At the HSE level, Hg₂Zn₅S₇ [I4̄m2, no. 119] (-2% biaxial strain in the (001) plane) shows a strain perpendicular to the (001) plane of 2.425 %.